[r2SCAN meta-GGA] NiAsSe (space group P213), (001) surface, 11.8 Å film: density of states within about 0.2 eV of the Fermi level = 0.460 states/eV per atom
[r2SCAN meta-GGA] Zr2VCoH6 (space group Amm2), (010) face, 3.6 Å film: density of states within about 0.2 eV of the Fermi level = 0.365 states/eV per atom, spin polarisation near the Fermi level = 1.30 %, largest spin moment on one atom = 1.193 μB
[PBE+D3(BJ)] CuSnO2 (space group P4mm), atomically thin sheet, 2 layers (remark: doubtful): density of states within about 0.2 eV of the Fermi level = 0.326 states/eV per atom
[DFT (PBE)] hexagonal close-packed Re, (11-20) face, 8.3 Å film: density of states within about 0.2 eV of the Fermi level = 0.790 states/eV per atom
[DFT (PBEsol)] NaNiSe2 (space group C2/c), (001) face, 7.3 Å film: density of states within about 0.2 eV of the Fermi level = 0.704 states/eV per atom
[DFT (PBE)] Hf4CN3 (space group C2/m), (010) face, 8.1 Å film: density of states within about 0.2 eV of the Fermi level = 0.509 states/eV per atom
[optB86b-vdW] PtGe2 (space group Pnnm): density of states within about 0.2 eV of the Fermi level = 0.351 states/eV per atom
[DFT-LDA] AlCu, (001) surface slab, about 13 Å thick (on the ordered crystal's own axes), with Ag for the outermost Cu: density of states within about 0.2 eV of the Fermi level = 0.306 states/eV per atom